Computed values

Compound  Space group  Method  Energy of formation [eV per atom]
Zr3V2MnGe3  Pmmn  r2SCAN  -0.73
VP2O7  P-1  r2SCAN+U  -2.46
Mg15BeO16  F-43m  r2SCAN0  -2.30
LiTaO2  P-6m2  r2SCAN  -2.58
CeUSb2  Fd-3m  r2SCAN  -1.06
Mg2In12Sn10PTe23  Imm2  r2SCAN+rVV10  -0.36
GeO(SO4)  C2/c  r2SCAN  -1.45
BaThSbS  P4/nmm  r2SCAN+rVV10  -1.75
TlAl7W12O48  P1  r2SCAN  -2.49
Ta3Au2C  P3m1  r2SCAN  -0.29
Ag7Bi8As9  Pm  r2SCAN+rVV10  0.00
Zr5Pd6Sn6Sb3  P2221  PBEsol  -0.64
NaRu11O44(BrO3)  P1  optB86b-vdW  -0.73
CaNbO3  P-1  r2SCAN  -3.02
Ba2Mg3Bi3  P63/mcm  PBEsol  -0.47
Ce2Y  P6/mmm  r2SCAN  0.07
CaGd7Al7SiO24  P1  r2SCAN  -3.52
K2CaSnO4  Pbcm  r2SCAN+rVV10  -2.24
Bi5Te6  Cm  r2SCAN+rVV10  -0.17
TiTaCo2SiP  P-4m2  r2SCAN+rVV10  -0.80
Ba2As7Br  P21/m  r2SCAN  -0.86
W4MoCrZn6Al12  Pm  r2SCAN+rVV10  -0.15
K2PdC2  P-3m1  r2SCAN  -0.07
GeV2MoO10  P21  r2SCAN+U  -2.08